Simulation summary

TaSeS in #8 was studied in r2SCAN+D3(BJ), where its theoretical band gap equals 0.0 eV. Experimentally, TaSeS (phase not stated) has a band gap of 0 eV (a metal, no gap).

A (101) slab of Au4Cu in #139 (11.3-Å-thick slab) was studied in HSE06, where its theoretical band gap equals 0.0 eV.

Within r²SCAN, Hf3MnPd2 in #99 is found to have a theoretical band gap of 0.0 eV.

Within HISS, a (11-20) film of MgZn3Te4 (film thickness ~11 Å) is found to have a theoretical band gap of 3.2 eV.